Computed values

amorphous In-Ga oxide (In:Ga = 1:1), In atom (bonded to 5 O; to 4 O without the defect; 2.72 Å from the defect) at interstitial H (charge -1; as a hydroxyl; nearest metals Ga at 2.6 Å, In at 2.7 Å, In at 2.9 Å, In at 2.9 Å and Ga at 2.9 Å) by DFT (r2SCAN) (remark: such values missed their lab check, which had only other elements; a learned potential made the glass; metals trap two of the electrons, and in HSE06 such forms are almost never as stable as charge +1) => quadrupole coupling C_Q of ¹¹⁵In 315 MHz, field-gradient asymmetry η 0.79
OH-terminated anatase TiO2(001) (4.7 terminal OH nm⁻²), surface Ti atom (bonded to 5 O, and to N of the adsorbate; 1.5 Å below the adsorbate-free surface's top heavy atom) beside intact adsorbed trimethyl(pyrrolidino)silane, 0.78 nm⁻² coverage by r²SCAN on r²SCAN+rVV10 geometries (remark: the real surface's full reconstruction is left out; at best metastable, as a reacted form is lower) => Bader charge of Ti (ground state) 2.31 e, Bader charge of Ti (with the core hole, counting its charge) 2.09 e
amorphous InGaZnO_x (In/Ga/Zn molar ratio 1/4/1), O atom (bonded to 1 In and 2 Ga; 2.74 Å from the defect) at an O vacancy holding one H (charge +1; as H on metal; the missing O was bonded to 3 Ga and 1 Zn; nearest metals Ga at 1.8 Å, Ga at 2.0 Å, Ga at 2.4 Å, Zn at 2.6 Å and Ga at 3.6 Å) by HSE06 on r²SCAN geometries (remark: such values missed their lab check; a learned potential made the glass) => quadrupole coupling C_Q of ¹⁷O 3.85 MHz
additional iridium atom in the amorphous Sc2O3 matrix, charge state q = +3, electron chemical potential at midgap, average over the cells' most stable sites by HSE06 on r²SCAN geometries (remark: not checked against measurements; a learned potential made the glass) => solution energy (against a free Ir atom) -3.36 eV
hexagonal pentatitanium trisilicide in P6_3/mcm, no. 193, B trapped at a vacancy of Ti, the lowest of the inequivalent Ti sites, B next to 1 Si and 8 Ti, one Si atom moved from its own site to a site of Ti, including the vacancy's formation, B taken from α-rhombohedral B, removed Ti referred to the pure element by PBEsol on rescaled r²SCAN geometries (remark: not checked against measurements; a site further from the vacancy may bind it more) => solution energy (without zero-point energy) 2.61 eV
amorphous HfO2 on single-layer WSe2, Hf atom (bonded to 7 O at 2.05 to 2.54 Å and 1 F at 2.08 Å; bonded to the added F; 3.0 Å into the amorphous HfO2 from the interface) at an O dangling bond (backed by two Hf) with F in place of the O (charge 0; 1.4 Å into the amorphous HfO2 from the interface) in a stack by PBEsol ΔSCF on HSE06+D3(BJ) geometries (remark: atoms' shifts narrowly missed their lab check; one small model of the interface; the frozen core made Hf's shifts 21% too large in test molecules) => core-level Hf 4f binding-energy shift (relative to the mean line inside the amorphous HfO2 without the defect) 0.83 eV, initial-state part of the Hf 4f shift (relative to the mean line inside the amorphous HfO2 without the defect) 0.88 eV, final-state (screening) part of the Hf 4f shift (relative to the mean line inside the amorphous HfO2 without the defect) -0.05 eV
gallium zinc oxide (amorphous, 1 Ga per 1 Zn), O atom (neighbours Ga at 1.82 Å (which has 4 O), Ga at 1.85 Å (3 O), Zn at 1.90 Å (4 O); 3.31 Å from the defect) at an O vacancy holding one H (charge 0; as H on metal; the missing O was bonded to 3 Ga; nearest metals Ga at 1.9 Å, Ga at 2.0 Å, Ga at 2.4 Å, Zn at 2.9 Å and Zn at 3.4 Å) by HSE06 on r²SCAN geometries (remark: a learned potential made the glass; it may ionize in a larger cell; this form is never the stable one in HSE06) => net s spin on the atom (in its PAW sphere) 0.012 electrons, net p spin on the atom (in its PAW sphere) 0.034 electrons
Pca2₁ Hf0.5Zr0.5O2 with Mg on 3.12% and W on 3.12% of the cation sites, 0 GPa, one Hf15Zr15MgWO64 quasirandom supercell, lowest of the unconstrained ferroelectric switching paths found, 32 formula units by HSE06 on r²SCAN+rVV10 geometries (remark: not checked against measurements) => switching barrier 38.5 meV per formula unit
Rh(100) slab with a CH3C adsorbate layer, surface cell area 1.16 nm² by rev-vdW-DF2 => work function (10.3 per nm²) 3.15 eV, mean Bader charge per adsorbate (10.3 per nm²) -0.30 e
cubic S3SeZn4 in P-43m, no. 215, boron-on-selenium substitution (B(Se)), atomically ordered alloy by r²SCAN with HSE06 band edges => lowest stable charge -2 e
F_O defect in melt-quenched amorphous InGaZnO4 (quench rate: 3 K/ps), nearest neighbors of the original O atom: Ga (1.90 Å), Zn (1.92 Å), Zn (2.01 Å), In (2.30 Å) by DD-PBE0 (remark: a learned potential made the glass; not checked against measurements; one site in one model; includes a lasting rearrangement of the glass) => Fermi level, counted upwards from the conduction band minimum, at which the ion takes two electrons and parts into a neutral O vacancy and a distant ion (charge +1) 0.17 eV
wurtzite AlN in P63mc, B on Al's site next to O on N's site, charge -1, C1 but nearly Cs symmetry, local vibrational mode: the only one, in a phonon gap by HSE06 at r²SCAN's lattice (remark: its lab check passed, but had no case like this) => harmonic wavenumber 611 cm-1
N* on clean α-Al2O3(1-102), adsorbate density 0.82 nm^-2 by HSE06-D3//r²SCAN+rVV10 (remark: not checked against measurements) => adsorption energy (negative if bound) -0.90 eV, adsorption energy (against half a free N2 molecule) 4.01 eV
SiMe3Cl adsorbed on bare β-Si3N4(10-10), molecular adsorption, coverage 0.76 nm⁻² by ωB97M-V//r²SCAN+rVV10 (remark: not checked against measurements; at best metastable, as a reacted form is lower in r2SCAN+rVV10) => adsorption energy (negative if bound) -1.51 eV
amorphous Ga-Zn oxide (Ga:Zn = 5:1), O atom (bonded to 3 Ga at 1.85 to 2.02 Å), defect-free, quenched sample 3 by DFT (r2SCAN) (remark: such values missed their lab check; a learned potential made the glass) => quadrupole coupling C_Q of ¹⁷O 4.89 MHz, field-gradient asymmetry η 0.51
pristine Mo(110), band of the antisymmetric Mo-O stretch of OH bonded to three Mo (one mode per cell) at the reacting site after the step H2O → OH* + H* (H2O dissociates at a bond to H), cell area 1.1 nm² by rev-vdW-DF2 (remark: not checked against measurements; the product may have lower forms) => infrared intensity (per cell, field normal to the surface) 0.1 km/mol
pristine Pt(111) surface, reaction F* + SiF3* → SiF4 (ligand's removal by a reducing agent's fragment; following SiF4 → SiF3* + F*; the grafted Si is bonded to one Pt of the surface), 1.07 nm² surface cell by r²SCAN+rVV10 (remark: not checked against measurements; its electronic state is in doubt) => reaction energy (to the separated products) -0.61 eV, reaction energy (to the adsorbed products, before desorption) 0.03 eV
SiO2 on Si0.5Ge0.5(001) pseudomorphic to Si, Si atom (bonded to 3 O at 1.64 to 1.65 Å and 1 Si at 2.63 Å; 1.3 Å from the defect's centre; 3.1 Å into the amorphous SiO2 from the interface) at an O vacancy (charge 0; 3.0 Å into the amorphous SiO2 from the interface) in a stack by HSE06 ΔSCF (remark: atoms' shifts narrowly missed their lab check; one small model of the interface; the alloy is an ordered stand-in; the frozen core made Si's shifts 12% too large in test molecules) => core-level Si 2p binding-energy shift (relative to the same atom without the defect) -0.68 eV
interstitial C near the interface of Al2O3 on 4H-SiC(0001), 0.5 Å into the amorphous Al2O3 from interface 2, the C face, (000-1), of 4H-SiC against Al2O3, bonded to 1 C + 3 Si at charge +2, bonded to 2 Al + 1 C + 1 Si at charge -4 by hybrid DFT (HSE06) (remark: one site in one model; its depth differs with its charge; this method missed its lab check) => isotropic C-13 hyperfine coupling of the atom with the most spin (charge state +1) 272.3 MHz
vacancy-compensated Pr-doped Pca2₁ Hf0.5Zr0.5O2, Pr on 18.8% of cation sites and vacancies on 4.69% of O sites, cell and ions relaxed to zero stress, single Hf13Zr13Pr6O61 SQS cell by r²SCAN+rVV10 (remark: the polar phase is strongly distorted) => mean static permittivity (at fixed strain) 26.7, static permittivity along the long axis a (at fixed strain) 23.9, static permittivity along b (at fixed strain) 26.9, static permittivity along the polar axis c (at fixed strain) 29.3
Si–N bond cleavage in the silicon nitride cluster model Si(NHSiH3)2(NH2)-NH2 by F⁻ with NH4⁺ in aqueous solution, 3 more waters included explicitly, 1 mol dm⁻³ etchant with its components already associated, proceeds associatively by r²SCAN-D4/SMD//B3LYP-D4 (remark: this method missed its lab check) => Gibbs energy of the reactant complex relative to the separated reactants (25 °C) 13.6 kJ/mol, Gibbs energy of the first transition state relative to the separated reactants (Si-F forms, 25 °C) 41.8 kJ/mol, Gibbs energy of the first intermediate relative to the separated reactants (adduct, 25 °C) -16.0 kJ/mol, Gibbs energy of the second intermediate relative to the separated reactants (adduct, 25 °C) -18.2 kJ/mol, Gibbs energy of the second transition state relative to the separated reactants (Si-N breaks, 25 °C) 9.0 kJ/mol, Gibbs energy of the product complex relative to the separated reactants (25 °C) -60.4 kJ/mol
amorphous HfO2 surface with an F coverage of 6.7 nm⁻², ligand transfer F* + SiHCl(CH3)2 → Cl* + SiHF(CH3)2, which hands Cl to a top Hf atom (originally bonded to 5 F and 1 O), 1.19 nm² surface cell by rev-vdW-DF2//r²SCAN+rVV10 (remark: not checked against measurements; one patch of a glass that a learned potential made; the surface is metastable, as it has a lower form) => energy of the most strongly bound state found (relative to the separated reactants) -1.08 eV, reaction energy (from the most strongly bound state found to the separated products) 0.98 eV
cubic boron arsenide in F-43m, no. 216, complex of antisite arsenic on the boron sublattice and hydrogen at an interstitial site (As(B)–H(i)), charge 0, C3v symmetry, local vibrational mode: the highest of 2, mainly a stretch of As-H by DFT (r2SCAN) => share of the mode's kinetic energy (on the defect's H) 0.99, angle of the motion from a ⟨111⟩ direction (for the defect's H) 0 degrees
amorphous Ga2O3, O atom (bonded to 3 Ga; 2.73 Å from the defect) at an O vacancy (charge +2; the missing O was bonded to 3 Ga; nearest metals Ga at 1.9 Å, Ga at 1.9 Å, Ga at 2.0 Å, Ga at 3.1 Å and Ga at 3.2 Å) by LAK on r²SCAN geometries (remark: such values missed their lab check; a learned potential made the glass) => quadrupole coupling C_Q of ¹⁷O 5.91 MHz